[mBEEF] AlBP2 [P3m1]: volume = 15.8 Å³/atom
[DFT-PBEsol] LaYGeSe [R3m]: density of states within about 0.2 eV of the Fermi level = 0.302 states/eV per atom, mean Fermi velocity = 3.703 10⁵ m/s, shear modulus (Hill average) = 36.13 GPa, Young's modulus (Hill average) = 92.09 GPa, elastic constant C11 = 109.5 GPa, elastic constant C12 = 42.44 GPa
[DFT-PBEsol] hexagonal CuHf₄N₂Zn [#187], in the Hf₄AuZnN₂ lattice: density of states within about 0.2 eV of the Fermi level = 0.594 states/eV per atom
[rVV10] rhombohedral Bi₂Se₃ [#166], uniaxially strained by -4.5% along [0001]: lowest optical phonon at the zone centre (negative if imaginary) = 42.62 cm⁻¹
[DFT (r2SCAN)] tetragonal AsGa₃P₂ [#119], ε_biax = -3% in the (001) plane, all other strains zero: mean distance to the nearest neighbour = 2.333 Å, shortest distance from As to its first shell of neighbours = 2.382 Å, longest distance from As to its first shell of neighbours = 2.382 Å
[DFT-PBEsol] La2Hf2O7 [C2/m] (remark: without LO-TO splitting): highest zone-center phonon frequency = 789 cm-1; vs experiment: La2Hf2O7 (pyrochlore, Fd-3m): highest zone-centre phonon = 755 cm⁻¹ (powder, highest Raman-active mode, F2g, Raman spectroscopy)
[r²SCAN+D3(BJ)-ATM] monoclinic Ag₃GaIn₂Te₆ [#5]: formation energy = -0.32 eV/atom
[LAK] hexagonal B₄TaZr [#191]: volume = 9.8 Å³/atom